First-principles data

Q: What does r2SCAN give for an O atom (bonded to 2 Ga and 1 Zn; to 1 Ga and 2 Zn without the defect; 2.22 Å from the defect) at an O vacancy (charge +2; the missing O was bonded to 2 Ga and 2 Zn; nearest metals Ga at 2.1 Å, Zn at 2.2 Å, Zn at 2.4 Å, Ga at 2.4 Å and Zn at 3.2 Å) in amorphous In-Ga-Zn oxide (In:Ga:Zn = 2:1:3) (remark: such values missed their lab check; a learned potential made the glass)?
A: The ¹⁷O QCC (C_Q) is 5.28 MHz and the η_Q is 0.53.

Task: estimate the LAK on r2SCAN geometries result for an O atom (bonded to 2 In and 2 Zn; 3.67 Å from the defect) at interstitial H (charge -1; as H on metal; nearest metals Zn at 1.7 Å, Zn at 1.8 Å, Zn at 2.4 Å, Zn at 3.0 Å and Zn at 3.3 Å) in amorphous indium-zinc oxide (1:3 In:Zn) (remark: such values missed their lab check; a learned potential made the glass; it may ionize in a larger cell; usually not the lowest form at this charge).
Answer: ¹⁷O QCC (C_Q) 2.40 MHz

Task: estimate the r2SCAN result for an O atom (bonded to 3 Ga; 2.69 Å from the defect) at an O vacancy holding one H (charge -1; as H on metal; the missing O was bonded to 3 Ga; nearest metals Ga at 1.6 Å, Ga at 2.1 Å, Ga at 2.2 Å, Zn at 3.2 Å and Ga at 3.6 Å) in amorphous gallium-zinc oxide (5:1 Ga:Zn) (remark: such values missed their lab check; a learned potential made the glass; metals trap two of the electrons).
Answer: ¹⁷O QCC (C_Q) 6.16 MHz and η_Q 0.14

Task: estimate the HSE06 on r2SCAN geometries result for an O atom (bonded to 4 Zn; 2.76 Å from the defect) at interstitial H (charge -1; as H on metal; nearest metals Zn at 1.7 Å, Ga at 1.8 Å, Zn at 2.2 Å, Zn at 3.0 Å and Zn at 3.1 Å) in amorphous Ga-Zn oxide (Ga:Zn = 1:5) (remark: such values missed their lab check; a learned potential made the glass; usually not the lowest form at this charge).
Answer: ¹⁷O QCC (C_Q) -2.07 MHz

Task: estimate the LAK on r2SCAN geometries result for an O atom (bonded to 3 In and 1 Zn at 2.00 to 2.20 Å) in amorphous indium-zinc oxide (1:2 In:Zn) (melt-quench model no. 4, without defects) (remark: such values missed their lab check; a learned potential made the glass; the sign means little, as η is near 1).
Answer: ¹⁷O QCC (C_Q) 1.95 MHz

Task: estimate the r2SCAN result for an O atom (bonded to 2 In and 2 Zn; 2.82 Å from the defect) at interstitial H (charge -1; as H on metal; nearest metals Zn at 1.7 Å, Zn at 1.7 Å, Zn at 2.1 Å, In at 3.4 Å and Zn at 3.5 Å) in amorphous indium-zinc oxide (1:1 In:Zn) (remark: such values missed their lab check; a learned potential made the glass; usually not the lowest form at this charge; includes a lasting rearrangement of the glass; the sign means little, as η is near 1).
Answer: ¹⁷O QCC (C_Q) -1.64 MHz and η_Q 0.99

Task: estimate the r2SCAN result for an O atom (bonded to 3 In; 1.64 Å from the defect) at interstitial H (charge -1; as a hydroxyl; nearest metals Zn at 2.4 Å, Zn at 2.5 Å, In at 2.7 Å, In at 2.9 Å and In at 3.0 Å) in a-In–Ga–Zn–O with cation ratio In:Ga:Zn = 2:1:2 (remark: such values missed their lab check; a learned potential made the glass; it may ionize in a larger cell; metals trap two of the electrons, and in HSE06 such forms are almost never as stable as charge +1; includes a lasting rearrangement of the glass).
Answer: ¹⁷O QCC (C_Q) 3.69 MHz and η_Q 0.43

Task: estimate the r2SCAN result for an O atom (bonded to 2 In and 2 Zn; 2.39 Å from the defect) at interstitial H (charge -1; as a hydroxyl; nearest metals In at 2.5 Å, In at 2.5 Å, Zn at 2.5 Å, In at 2.6 Å and In at 2.7 Å) in a-In–Ga–Zn–O with cation ratio In:Ga:Zn = 5:1:3 (remark: such values missed their lab check; a learned potential made the glass; it may ionize in a larger cell; metals trap two of the electrons, and in HSE06 such forms are almost never as stable as charge +1; includes a lasting rearrangement of the glass).
Answer: ¹⁷O QCC (C_Q) -2.61 MHz and η_Q 0.48

Task: estimate the r2SCAN result for an O atom (bonded to 2 In and 1 Ga; 3.97 Å from the defect) at an O vacancy (charge 0; the missing O was bonded to 1 In, 1 Ga and 1 Zn; nearest metals In at 1.8 Å, Ga at 2.5 Å, Zn at 2.6 Å, Zn at 2.7 Å and In at 3.3 Å) in a-In–Ga–Zn–O with cation ratio In:Ga:Zn = 3:2:1 (remark: such values missed their lab check; a learned potential made the glass; it may ionize in a larger cell).
Answer: ¹⁷O QCC (C_Q) 3.70 MHz and η_Q 0.30

Q: What does r2SCAN give for an O atom (bonded to 1 In and 2 Ga; 3.21 Å from the defect) at interstitial H (charge -1; as a hydroxyl; nearest metals Ga at 2.4 Å, Zn at 2.5 Å, Ga at 2.8 Å, In at 2.8 Å and Zn at 3.0 Å) in amorphous In-Ga-Zn oxide (In:Ga:Zn = 1:4:1) (remark: such values missed their lab check; a learned potential made the glass; metals trap two of the electrons, and in HSE06 such forms are almost never as stable as charge +1)?
A: The ¹⁷O QCC (C_Q) is 5.16 MHz and the η_Q is 0.48.

Task: estimate the HSE06 on r2SCAN geometries result for an O atom (bonded to 2 In and 2 Zn; 3.60 Å from the defect) at interstitial H (charge -1; as H on metal; nearest metals Zn at 1.9 Å, In at 1.9 Å, Zn at 2.2 Å, Zn at 2.5 Å and Zn at 3.2 Å) in amorphous In-Ga-Zn oxide (In:Ga:Zn = 1:1:4) (remark: such values missed their lab check; a learned potential made the glass; usually not the lowest form at this charge; includes a lasting rearrangement of the glass).
Answer: ¹⁷O QCC (C_Q) -3.34 MHz

Q: What does LAK on r2SCAN geometries give for an O atom (bonded to 4 In; 2.68 Å from the defect) at interstitial H (charge -1; as H on metal; nearest metals In at 1.7 Å, In at 2.0 Å, In at 3.1 Å, In at 3.5 Å and Ga at 3.7 Å) in amorphous In-Ga-Zn oxide (In:Ga:Zn = 10:1:1) (remark: such values missed their lab check; a learned potential made the glass; usually not the lowest form at this charge)?
A: The ¹⁷O QCC (C_Q) is 1.92 MHz.

Task: estimate the HSE06 on r2SCAN geometries result for an O atom (bonded to 3 In and 1 Ga; 3.99 Å from the defect) at an O vacancy (charge +2; the missing O was bonded to 2 In and 2 Ga; nearest metals Ga at 2.3 Å, Ga at 2.3 Å, In at 2.4 Å, In at 2.4 Å and In at 3.6 Å) in amorphous indium-gallium oxide (2:1 In:Ga) (remark: such values missed their lab check; a learned potential made the glass).
Answer: ¹⁷O QCC (C_Q) -2.68 MHz

Q: What does HSE06 on r2SCAN geometries give for an O atom (bonded to 2 In and 1 Ga; 2.30 Å from the defect) at interstitial H (charge +1; as a hydroxyl; nearest metals Ga at 2.4 Å, In at 2.6 Å, Ga at 3.1 Å, Ga at 3.2 Å and In at 3.2 Å) in amorphous indium-gallium oxide (1:2 In:Ga) (remark: such values missed their lab check; a learned potential made the glass; includes a lasting rearrangement of the glass)?
A: The ¹⁷O QCC (C_Q) is 5.86 MHz.

Task: estimate the LAK on r2SCAN geometries result for an O atom (bonded to 3 In; 3.95 Å from the defect) at interstitial H (charge -1; as H on metal; nearest metals In at 1.9 Å, In at 2.0 Å, In at 2.8 Å, In at 3.0 Å and In at 3.3 Å) in amorphous form of In2O3 (remark: such values missed their lab check; a learned potential made the glass; usually not the lowest form at this charge).
Answer: ¹⁷O QCC (C_Q) 4.16 MHz

Task: estimate the r2SCAN with semicore states result for an O atom (bonded to 1 In and 3 Ga at 1.84 to 2.25 Å) in amorphous indium-gallium oxide (1:5 In:Ga) (melt-quench model no. 4, without defects) (remark: such values missed their lab check; a learned potential made the glass).
Answer: ¹⁷O QCC (C_Q) 2.16 MHz